Ba6Pt2Au (P-31m) by r2SCAN meta-GGA → a 8.025 Å, cell length c 7.676 Å, mass density 5.473 g/cm³, mean nearest-neighbour distance 3.146 Å, smallest interatomic separation 3.131 Å
Zn2SnGeN4 (I-4), Ga substituting for Ge, 1 in 5 by r2SCAN meta-GGA → a 4.652 Å, cell length c 9.193 Å, ⟨dNN⟩ (dopant site, 4-fold coordination) 1.944 Å, relative variation of the volume per atom 0.205 %
AuPd (#166) by r2SCAN meta-GGA → a 2.853 Å, cell length c 13.82 Å
Al3Ga4P2As5 (#1) by r2SCAN meta-GGA → a 3.970 Å, unit-cell parameter b 6.872 Å, cell length c 11.89 Å
Zn3Cd2MgTe6 (#8) by r2SCAN meta-GGA → a 14.91 Å, unit-cell parameter b 4.465 Å, cell length c 12.62 Å
AlZnY2 (#38) by r2SCAN meta-GGA → a 4.390 Å, unit-cell parameter b 3.851 Å, cell length c 11.44 Å
BiSc4Sb2 (#122), Ge incorporated on the Sb sublattice (Ge_Sb), 1 out of 8 by r2SCAN meta-GGA → a 8.758 Å, cell length c 8.642 Å, ⟨dNN⟩ (dopant site, 8-fold coordination) 2.898 Å, relative variation of the volume per atom -1.073 %
delta′-NbN (P63/mmc), Al substituting for Nb, 1 in 18 by r2SCAN meta-GGA → a 2.966 Å, cell length c 5.553 Å, ⟨dNN⟩ (dopant site, 6-fold coordination) 2.164 Å, relative variation of the volume per atom -0.759 %
Ga7Te10 (R32), Ge substituting for Te (site 1 of 5), 1 in 20 by DFT (PBEsol) → a 14.23 Å, cell length c 17.48 Å, ⟨dNN⟩ (dopant site, 3-fold coordination) 2.461 Å, relative variation of the volume per atom -2.341 %
Na (#229) by r2SCAN meta-GGA → a 4.225 Å; vs experiment: a = 4.24 Å (bcc, equilibrium value at absolute zero)
Fe3Mn (#194) by DFT (PBEsol) (remark: doubtful) → a 4.880 Å, cell length c 3.880 Å
Al3AgY4 (#123) by r2SCAN meta-GGA → a 3.588 Å, cell length c 14.67 Å, mass density 4.789 g/cm³, mean nearest-neighbour distance 3.125 Å, smallest interatomic separation 3.122 Å